Within CCSD(T)//ωB97X-D3(BJ), the gas-phase dissociative electron attachment e⁻ + As(vinyl)3 → As(vinyl)2 + C2H3⁻ (remark: not checked against measurements) is found to have a thermodynamic threshold energy at 0 K of 2.24 eV.